First-principles data

According to DFT (PBEsol), Si_Ga (site 6 of 7) in Ga7AlP2As6 (R3m) (1/21 substitution) (remark: doubtful: it relaxed to a cell whose proportions differ from the given one's by over 8%) has a ΔE_sub of 1.33 eV.
At the N12 level, Si_N in AgH4WNS4 (I-4) (1/4 substitution) (remark: doubtful: it includes the strain energy of another functional's geometry) shows a ΔE_sub of 3.93 eV.
At the DFT (PBEsol) level, Zn substituting for Mn in CuMn2S4 (I41/amd) (1 in 8) shows a ΔE_sub of 0.98 eV.
According to r2SCAN meta-GGA, Ge_C in Hf6C (P-31m) (1/4 substitution) has a ΔE_sub of 3.07 eV.
At the optPBE-vdW level, Br_S (site 5 of 5) in Pb2Sn2HgS5 (Cm) (1/15 substitution) (remark: doubtful: it includes the strain energy of another functional's geometry) shows a ΔE_sub of -0.02 eV.
At the r2SCAN meta-GGA level, Sn_In (9-fold site) in CoAuIn3 (P3m1) (1/18 substitution) shows a ΔE_sub of 0.25 eV.
At the r2SCAN+rVV10 level, Ti substituting for Al in delafossite CuAlO2 (R-3m) (1 in 16) (remark: doubtful: it includes the strain energy of another functional's geometry) shows a ΔE_sub of 1.37 eV.
At the BEEF-vdW level, Bi_Ge in Ta4AlGe (I422) (1/4 substitution) (remark: doubtful: it includes the strain energy of another functional's geometry) shows a ΔE_sub of 3.71 eV.